Ni(Me-amd)2 adsorbed on Al/Ni-terminated NiAl(110) precovered with 5.5 C2H5 per nm², 1.64 nm² cell, Me-amd: N,N'-dimethylacetamidinate by rev-vdW-DF2 (remark: the layer rearranges into a lower form than its reference) -> longest Ni-N bond length within the adsorbate 1.90 Å, longest C-N bond length within the adsorbate 1.44 Å, longest Ni-C bond length within the adsorbate 2.35 Å, C-C bond length within the adsorbate 1.50 Å